DFT results

amorphous Ga2O3, reaction Ga-O + HBr → Ga-Br + H-O of one molecule with one Ga-O bond, at one 1.96 Å bond picked for a low transition state, with the attacked Ga bonded to 5 O, and the leaving O to 3 Ga at angles of 95° and 106° to the bond, in the product / r²SCAN+rVV10 (remark: a learned potential made the glass; other bonds change too; the molecule falls apart with no barrier) / Bader charge on the attacked Ga atom 1.88 e / Bader charge of the leaving oxygen -1.32 e / net Bader charge on the reacting molecule's Br -0.56 e / Bader effective charge of the H atom that undergoes transfer 0.66 e